Computed values

compound & space group & system & theory & remark & formation energy [eV] \\
\hline
Pt2Al3 & P-3m1 & neutral Pt vacancy, 45-atom cell, Pt-rich & SCAN & doubtful: it includes the strain energy of another functional's geometry & 3.82 \\